Simulation summary

formula  symmetry  system  method  remark  result
Pt$_{12}$W(001) surface  Im$\bar{3}$  7.4 Å slab  MACE-MPA-0 (machine-learned potential)  -  surface energy 1.86 J/m²
Ba$_{2}$BiI  R$\bar{3}$m  -  SevenNet-l3i5 (machine-learned potential)  doubtful: it relaxed to a cell whose proportions differ from the given one's by over 8%  shear modulus (Hill average) 6.90 GPa; Young's modulus (Hill average) 18.55 GPa; elastic constant C11 26.96 GPa; elastic constant C12 11.93 GPa; elastic constant C13 19.26 GPa; elastic constant C33 29.95 GPa